[r2SCAN meta-GGA] substitutional Ga on the W site in amorphous Ru46W28N26, avg. over sites (remark: not checked against measurements; a learned potential made the glass; some hops end in hardly any well; only 2 sites gave a value; sites were chosen for an easy hop of the host's atom): barrier to hop into a neighbouring W vacancy = 0.32 eV